First-principles data

According to r2SCAN, karrooite (MgO₅Ti₂) has a theoretical density of 3.66 g/cm^3, an energy relative to competing phases of -2 meV/atom and a cohesion energy of 6.44 eV atom⁻¹. When it is measured, the density is 3.66 g/cm³.

According to r2SCAN, SbV₂ (space group Pmmn) has a theoretical density of 7.03 g/cm^3, a cohesion energy of 4.19 eV atom⁻¹ and a density of states at the Fermi level of 0.283 per eV per atom.

At the r2SCAN level, BCo₂Ni₂ (space group Ibam) shows a theoretical density of 8.53 g/cm^3, a cohesion energy of 5.01 eV atom⁻¹ and a density of states at the Fermi level of 0.743 per eV per atom.

According to r2SCAN+U, NiO₃Pt (space group R3c) has a theoretical density of 9.61 g/cm^3 and an energy relative to competing phases of 21 meV/atom.